Compound; Space group; Functional; Remark; Magnetic moment per atom [μB/atom]
monoclinic FeCoZnCuS4; Pc, #7; r2SCAN+rVV10; -; 0.2
CaMnS2; C2/c; r2SCAN+rVV10; -; 0.0
tetragonal Ti4YLa4N10; I4/mmm, #139; DFT-HSE06; -; 0.0
LaNiB; Pbam; DFT-r2SCAN; -; 0.0
orthorhombic Bi2Ga4O10; P2_12_12, #18; r2SCAN+rVV10; -; 0.0
triclinic V2TiS7; P-1, #2; r2SCAN+rVV10; the magnetic order is undecided; 0.2
monoclinic SnNiLa2O6; P2_1/c, #14; DFT-HSE06; -; 0.0
trigonal Sn2InCo; P-3m1, #164; DFT-r2SCAN; the magnetic order is undecided; 0.0